Formula; System; Method; Longest Ru-P bond length within the adsorbate [Å]; Longest F-P bond length within the adsorbate [Å]
Ru(PF3)5* on O-precovered Ru(0001), 5.0 O nm⁻²; supercell area of 1.59 nm²; rev-vdW-DF2; 2.27; 1.61